Computed values

Compound & Symmetry & Case & Functional & Remark & Energy of substitution [eV] \\
\hline
ordered Ga$_{0.75}$Al$_{0.25}$Sb & #20 & In substituting for Al (In$_{\mathrm{Al}}$), 1 in 4 & HSE06 & doubtful: it includes the strain energy of another functional's geometry & 0.19 \\
CaNb$_{6}$Sn$_{6}$ & #191 & Ga substituting for Sn (Ga$_{\mathrm{Sn}}$) (site 1 of 3), 1 in 12 & PET-OMat-S (machine-learned potential) & - & 0.20 \\
FeIr$_{2}$ & #164 & Co substituting for Fe (Co$_{\mathrm{Fe}}$), 1 in 9 & HSE06 & - & -0.27 \\
Pt3In2 & P63/mmc & Lu substituting for In (site 1 of 3), 1 in 16 & PET-OMat-S (machine-learned potential) & - & -1.70 \\
ordered Hf$_{0.75}$Ti$_{0.25}$O$_{2}$ & #215 & N substituting for O (N$_{\mathrm{O}}$) (3-fold site), 1 in 16 & HSE06 & doubtful: it includes the strain energy of another functional's geometry & 5.49 \\
Ti$_{3}$NiS$_{6}$ & #163 & Sn substituting for Ni (Sn$_{\mathrm{Ni}}$), 1 in 4 & SevenNet-l3i5 (machine-learned potential) & - & -0.13 \\
SrCdSbBr & #166 & As substituting for Sb (As$_{\mathrm{Sb}}$), 1 in 8 & LDA & doubtful: it includes the strain energy of another functional's geometry & -0.23 \\
In$_{4}$GaP$_{3}$Sb$_{2}$ & #22 & Bi substituting for Sb (Bi$_{\mathrm{Sb}}$), 1 in 6 & r²SCAN & - & 0.51 \\